Calculated properties

According to r²SCAN+rVV10, OH adsorbed on α-quartz SiO2(0001) with 9.7 F per nm² (coverage 0.70 per nm², intact) (remark: not checked against measurements) has an adsorption energy (negative if bound) of -0.29 eV.